Q: What does r2SCAN+rVV10 give for Na3BiO(OH)4·2H2O (No. 2)?
A: The hole mass 2° off the a-axis is 4.9 m₀, the hole effective mass at 3° from the normal to the ac plane is 26 m₀ and the hole effective mass perpendicular to the ab plane is 46 m₀.

Task: estimate the r2SCAN meta-GGA result for MgZn(SO4)2 (No. 14).
Answer: hole mass 8° off the a-axis 2.8 m₀, effective hole mass parallel to b 3.0 m₀ and m* of holes at 8° from the normal to (001) 9.4 m₀

Task: estimate the r2SCAN+rVV10 result for TlCaVS4 (thallium calcium vanadium sulfide) (No. 11).
Answer: effective hole mass parallel to b 0.46 m₀, hole mass 4° off the a-axis 2.7 m₀ and m* of holes at 4° from the normal to (001) 7.1 m₀

Task: estimate the r2SCAN meta-GGA result for Y2Si3O3N4 melilite.
Answer: hole effective mass in the ab plane 2.6 m₀ and hole effective mass along c 1.1 m₀